## wurtzite ZnSe (P63mc)
HSE06+D3(BJ) results
calculated band gap: 2.55 eV
experimental value: band gap = 2.83 eV (wurtzite, 300 K, direct)

## CrSi (P6_3/mmc)
AM05 results
calculated band gap: 0.00 eV
experimental value: CrSi (P213): band gap = 0 eV (metallic, no gap)

## ZnSnSi2O7 (C2)
GGA-PBEsol results
calculated band gap: 2.86 eV

## AlO3Y (R32)
HSE06@PBE results
calculated band gap: 6.05 eV

## NbRu2Al (P4/mmm)
LDA results
calculated band gap: 0.00 eV

## Co2Ni2Pt (R-3m), +1.6% biaxial strain in the (0001) plane
GGA-PBEsol results
calculated band gap: 0.00 eV

## HfPdNi2Ge2 (P4mm), +1.2% shear strain between [100] and [001]
GGA-PBEsol results
calculated band gap: 0.00 eV

## CuMnP (P4/nmm), +2.4% uniaxial strain along [100]
GGA-PBE results
calculated band gap: 0.00 eV